ScTiSnN (P-3m1, #164)
functional: TPSS
electronic DOS in a window of about ±0.2 eV centered on the Fermi energy: 0.482 states/eV per atom

Y3CoO (P4/mbm, #127)
functional: PBEsol
electronic DOS in a window of about ±0.2 eV centered on the Fermi energy: 0.840 states/eV per atom
GH: 43.92 GPa
E_VRH: 114.3 GPa
single-crystal elastic constant C11: 152.0 GPa
single-crystal elastic constant C12: 59.68 GPa
single-crystal elastic constant C13: 67.90 GPa

VS3 (Cmcm), at 1 GPa
functional: TPSS
electronic DOS in a window of about ±0.2 eV centered on the Fermi energy: 0.339 states/eV per atom

Ti6MnCo (I4/mmm), at 6 GPa
functional: LDA
electronic DOS in a window of about ±0.2 eV centered on the Fermi energy: 1.201 states/eV per atom

PtTe2 (P-3m1, #164), +2% biaxial strain in the (0001) plane
functional: HSE12s
electronic DOS in a window of about ±0.2 eV centered on the Fermi energy: 0.324 states/eV per atom
mean magnitude of the group velocity on the Fermi surface: 5.391 10⁵ m/s

W3Mo4 (Fmm2, #42), +0.8% uniaxial strain along [001]
functional: r2SCAN
electronic DOS in a window of about ±0.2 eV centered on the Fermi energy: 0.523 states/eV per atom
E_strain: 1.039 meV/atom
tension-positive uniaxial stress: 2.685 GPa

Ba2TaMoO6 (Fm-3m, #225), at 10 GPa
functional: OFR2
electronic DOS in a window of about ±0.2 eV centered on the Fermi energy: 0.392 states/eV per atom

HfMn2As2 (I4/mmm, #139)
functional: vdW-DF3-opt2
electronic DOS in a window of about ±0.2 eV centered on the Fermi energy: 0.797 states/eV per atom

Ti3PbO (Pm-3m), on the lattice of Ti3SnO
functional: MS-B86bl
electronic DOS in a window of about ±0.2 eV centered on the Fermi energy: 0.811 states/eV per atom
electron spin polarization in an energy window around EF: -12.99 %
largest local magnetic moment (spin contribution): 0.797 μ_B

CeZnIn (P63/mmc, #194)
functional: HSEsol
remark: doubtful: the run may have ended in a false, metastable or unconverged electronic or spin state
electronic DOS in a window of about ±0.2 eV centered on the Fermi energy: 0.523 states/eV per atom
electron spin polarization in an energy window around EF: 28.94 %
largest local magnetic moment (spin contribution): 1.088 μ_B

Y2Cr2C3 (C2/m)
functional: LDA
electronic DOS in a window of about ±0.2 eV centered on the Fermi energy: 0.669 states/eV per atom

TiZn2Al5 (C2/m), +1% biaxial strain in the (010) plane
functional: HSEsol
electronic DOS in a window of about ±0.2 eV centered on the Fermi energy: 0.244 states/eV per atom
E_strain: 1.756 meV/atom
average in-plane stress (σxx + σyy)/2 (tensile > 0): 1.811 GPa

MnWS2Se2 (P-3m1, #164)
functional: TM
electronic DOS in a window of about ±0.2 eV centered on the Fermi energy: 0.299 states/eV per atom
electron spin polarization in an energy window around EF: -50.40 %
largest local magnetic moment (spin contribution): 2.821 μ_B

CrHfCN (R3m, #160)
functional: rSCAN
remark: not the ground state
electronic DOS in a window of about ±0.2 eV centered on the Fermi energy: 0.280 states/eV per atom
mean magnitude of the group velocity on the Fermi surface: 4.019 10⁵ m/s
electron spin polarization in an energy window around EF: 57.73 %
largest local magnetic moment (spin contribution): 2.656 μ_B

CePt (R-3m)
functional: LDA
electronic DOS in a window of about ±0.2 eV centered on the Fermi energy: 1.538 states/eV per atom
mean magnitude of the group velocity on the Fermi surface: 3.542 10⁵ m/s

Y3Zn2Ga (P-3m1)
functional: AM05
electronic DOS in a window of about ±0.2 eV centered on the Fermi energy: 0.896 states/eV per atom

Ca2Au4GaGe3 (P-4m2, #115), +0.5% uniaxial strain along [001]
functional: LDA
electronic DOS in a window of about ±0.2 eV centered on the Fermi energy: 0.413 states/eV per atom

MnS2 (Fmm2)
functional: rev-vdW-DF2
remark: doubtful: it relaxed to a cell whose proportions differ from the given one's by over 8%
electronic DOS in a window of about ±0.2 eV centered on the Fermi energy: 0.546 states/eV per atom
mean magnitude of the group velocity on the Fermi surface: 2.618 10⁵ m/s
electron spin polarization in an energy window around EF: 88.89 %
largest local magnetic moment (spin contribution): 1.158 μ_B
observed: MnS2 (pyrite, Pa-3): ordered moment = 5 μB (for Mn)

MoN (P63/mmc), +0.8% uniaxial strain along [1-100]
functional: PBEsol
electronic DOS in a window of about ±0.2 eV centered on the Fermi energy: 0.382 states/eV per atom
E_strain: 1.055 meV/atom
tension-positive uniaxial stress: 4.277 GPa

SrAlB2O6 (R-3, #148), at 4 GPa
functional: MN12-L
electronic DOS in a window of about ±0.2 eV centered on the Fermi energy: 0.767 states/eV per atom

LaY5IrSe2 (Amm2, #38)
functional: PBEsol
electronic DOS in a window of about ±0.2 eV centered on the Fermi energy: 0.875 states/eV per atom

ZnGaSnSb3 (Imm2)
functional: optB86b-vdW
electronic DOS in a window of about ±0.2 eV centered on the Fermi energy: 0.056 states/eV per atom

Ba2SrScO6 (Fm-3m, #225), at 2 GPa
functional: WC
electronic DOS in a window of about ±0.2 eV centered on the Fermi energy: 1.538 states/eV per atom

In2AlAsSb2 (F222, #22), +1% uniaxial strain along [001]
functional: PBEsol
electronic DOS in a window of about ±0.2 eV centered on the Fermi energy: 0.397 states/eV per atom
E_strain: 0.675 meV/atom
tension-positive uniaxial stress: 0.859 GPa